First-principles data

We ran r2SCAN meta-GGA on orthorhombic TiNbP (Pnma, #62) and found that its unscreened plasma energy of free electrons is 2.79 eV, its least unscreened plasma energy over polarisations is 2.61 eV, its lowest plasmon is 20.54 eV, its sunlight absorbed by an opaque piece is 41 %, its daylight through a 10 nm film is 20 % and its width of hyperbolic range is 0.00 eV. When NiH (Fm-3m) is calculated with r2SCAN meta-GGA, the unscreened plasma energy of free electrons is 5.84 eV, the plasmonic quality −ε1/ε2 at 633 nm is 0.46, the sunlight absorbed by an opaque piece is 37 %, the daylight through a 10 nm film is 40 % and the mean interband ε2 from 800 to 2500 nm is 25. We ran r2SCAN meta-GGA on Y2Pt4Ga3 (Cmce) and found that its unscreened plasma energy of free electrons is 3.48 eV, its least unscreened plasma energy over polarisations is 3.42 eV, its lowest plasmon is 14.20 eV, its plasmonic quality −ε1/ε2 at 633 nm is 0.08, its sunlight absorbed by an opaque piece is 42 % and its daylight through a 10 nm film is 28 %. We ran r2SCAN meta-GGA on Er2Ni3B6 (Cmmm) and found that its unscreened plasma energy of free electrons is 3.34 eV, its least unscreened plasma energy over polarisations is 2.79 eV, its lowest plasmon is 18.87 eV, its plasmonic quality −ε1/ε2 at 633 nm is 0.27, its sunlight absorbed by an opaque piece is 43 % and its daylight through a 10 nm film is 29 %. We ran r2SCAN meta-GGA on ScCo3B (Pm-3m) and found that its unscreened plasma energy of free electrons is 2.05 eV, its lowest plasmon is 16.33 eV, its sunlight absorbed by an opaque piece is 46 %, its daylight through a 10 nm film is 20 % and its mean interband ε2 from 800 to 2500 nm is 29. We ran r2SCAN meta-GGA on monoclinic Ta5W (C2/m, #12) and found that its unscreened plasma energy of free electrons is 7.13 eV, its least unscreened plasma energy over polarisations is 5.94 eV, its lowest plasmon is 23.16 eV, its plasmonic quality −ε1/ε2 at 633 nm is 0.09, its sunlight absorbed by an opaque piece is 35 % and its daylight through a 10 nm film is 33 %. When SmCr2Si2 (I4/mmm) is calculated with r2SCAN meta-GGA, the unscreened plasma energy of free electrons is 3.06 eV, the least unscreened plasma energy over polarisations is 2.65 eV, the lowest plasmon is 16.55 eV, the sunlight absorbed by an opaque piece is 52 %, the daylight through a 10 nm film is 22 % and the width of hyperbolic range is 0.00 eV. We ran r2SCAN meta-GGA on hexagonal Pd5AgGa3 (P63/mcm, #193) and found that its unscreened plasma energy of free electrons is 5.27 eV, its least unscreened plasma energy over polarisations is 4.87 eV, its lowest plasmon is 12.48 eV, its plasmonic quality −ε1/ε2 at 633 nm is 0.57, its sunlight absorbed by an opaque piece is 33 % and its daylight through a 10 nm film is 35 %. When monoclinic Mg3Au7 (C2/m, #12) is calculated with r2SCAN meta-GGA, the unscreened plasma energy of free electrons is 7.01 eV, the least unscreened plasma energy over polarisations is 6.38 eV, the plasmonic quality −ε1/ε2 at 633 nm is 1.5, the sunlight absorbed by an opaque piece is 20 %, the daylight through a 10 nm film is 33 % and the width of hyperbolic range is 0.00 eV. We ran r2SCAN+rVV10 on tetragonal BaPdPtSb2 (I4/mmm, #139) and found that its unscreened plasma energy of free electrons is 3.78 eV, its least unscreened plasma energy over polarisations is 2.49 eV, its lowest plasmon is 12.30 eV, its sunlight absorbed by an opaque piece is 47 %, its daylight through a 10 nm film is 34 % and its width of hyperbolic range is 0.00 eV. When tetragonal Ba2Mg4InSn3 (P-4m2, #115) is calculated with r2SCAN meta-GGA, the unscreened plasma energy of free electrons is 3.63 eV, the least unscreened plasma energy over polarisations is 0.83 eV, the lowest plasmon is 11.26 eV, the sunlight absorbed by an opaque piece is 49 %, the daylight through a 10 nm film is 23 % and the width of hyperbolic range is 0.55 eV. When Y2Pd4ZnGe3 (P-4m2) is calculated with r2SCAN meta-GGA, the unscreened plasma energy of free electrons is 4.47 eV, the least unscreened plasma energy over polarisations is 3.47 eV, the lowest plasmon is 14.85 eV, the plasmonic quality −ε1/ε2 at 633 nm is 0.35, the sunlight absorbed by an opaque piece is 38 % and the daylight through a 10 nm film is 39 %.